ScInGaN3 [P-3m1], Si replacing N (next to 3 Ga and 3 In), site fraction 1/24 | r²SCAN | lattice parameter a: 3.203 Å | lattice parameter c: 15.55 Å | mean distance between the dopant and its 6 nearest neighbours: 2.429 Å | change in cell volume per atom: 3.511 %